First-principles data

zinc-blende BP (F-43m), interstitial Ti; DD-RSH-CAM; nearest-neighbor Ti-B distance (charge state +2) 2.06 Å; nearest-neighbor Ti-B distance (charge state 0) 2.00 Å; nearest-neighbor Ti-B distance (charge state -1) 2.01 Å